- silicon carbodiimide nitride (Si2CN4) (Aea2), Ag_Si center: DFT (r2SCAN) (remark: the spin is unsure) N_unpaired (q = +2) 1, N_unpaired (q = +1) 0.0, N_unpaired (q = -2) 1, N_unpaired (q = -3) 0.0, Ag site-projected magnetic moment inside the PAW augmentation sphere, defect charge +2 0.06 μB, Ag site-projected magnetic moment inside the PAW augmentation sphere, defect charge -2 0.36 μB
- normal spinel magnesium aluminium oxide, Ru_Mg center: DFT (r2SCAN) (remark: the spin is unsure) N_unpaired (q = +4) 2, N_unpaired (q = +3) 1, N_unpaired (q = +2) 0.0, N_unpaired (q = +1) 5, N_unpaired (q = 0) 4, N_unpaired (q = -1) 3
- Al4Sb3As (P-43m), Cr on Al's site, an ordered alloy: r²SCAN+rVV10 N_unpaired (q = +1) 2, N_unpaired (q = 0) 3, N_unpaired (q = -1) 4, Cr site-projected magnetic moment inside the PAW augmentation sphere, defect charge +1 2.98 μB, Cr site-projected magnetic moment inside the PAW augmentation sphere, defect charge 0 3.15 μB, Cr site-projected magnetic moment inside the PAW augmentation sphere, defect charge -1 3.39 μB
- ZrSiO4 (I41/amd), interstitial Au: DFT (r2SCAN) (remark: the spin is unsure; a lower state may be missing; the guest may have taken a host atom's site) N_unpaired (q = -1) 0.0
- rhombohedral perovskite lanthanum aluminium oxide, In_Al center: DFT (r2SCAN) N_unpaired (q = +1) 1, N_unpaired (q = 0) 0.0
- zinc-blende ZnS, Ir_Zn center: DFT (r2SCAN) (remark: the spin is unsure) N_unpaired (q = +2) 1, N_unpaired (q = 0) 3, N_unpaired (q = -1) 2, N_unpaired (q = -2) 1, Ir site-projected magnetic moment inside the PAW augmentation sphere, defect charge +2 0.53 μB, Ir site-projected magnetic moment inside the PAW augmentation sphere, defect charge 0 1.77 μB
- InAlP2 (P-4m2), Ni_i center: DFT (r2SCAN) (remark: a lower state may be missing) N_unpaired (q = +2) 2, N_unpaired (q = +1) 1, N_unpaired (q = 0) 0.0, Ni site-projected magnetic moment inside the PAW augmentation sphere, defect charge +2 1.06 μB, Ni site-projected magnetic moment inside the PAW augmentation sphere, defect charge +1 0.58 μB
- Al7BN8 (Cm), Ti_i center, alloy with ordered site occupancies: DFT (r2SCAN) (remark: the spin is unsure; a lower state may be missing; the guest may have taken a host atom's site) N_unpaired (q = +2) 0.0, N_unpaired (q = +1) 1, Ti site-projected magnetic moment inside the PAW augmentation sphere, defect charge +1 0.83 μB
- paratellurite (tellurium(IV) oxide), Pt_Te center: DFT (r2SCAN) (remark: the spin is unsure) N_unpaired (q = +2) 0.0, N_unpaired (q = +1) 1, N_unpaired (q = 0) 2, N_unpaired (q = -1) 1, N_unpaired (q = -2) 0.0, N_unpaired (q = -4) 0.0
- α-diarsenic tritelluride (C2/m), Ti_As center, Wyckoff position 4i, 6-fold coordinated by Te, average bond length 2.87 Å: r²SCAN+rVV10 N_unpaired (q = +1) 0.0, N_unpaired (q = 0) 1, Ti site-projected magnetic moment inside the PAW augmentation sphere, defect charge 0 0.78 μB